Simulation summary

compound  symmetry  functional  theoretical band gap [eV]
K₂LiGaF₆  Fm-3m  optPBE-vdW  6.23